{"formula": "Ge dangling bond (backed by two Si and one Ge) with added H near the interface of SiO2 on relaxed Si0.25Ge0.75(001)", "case": "at a depth of 0.9 Å in the Si0.25Ge0.75 from interface 1", "xc": "HISS", "remark": "one site in one model; shallow levels aren't counted; a lower structure may be missing", "charge state stable throughout the band gap of Si0.25Ge0.75 [e]": 0.00}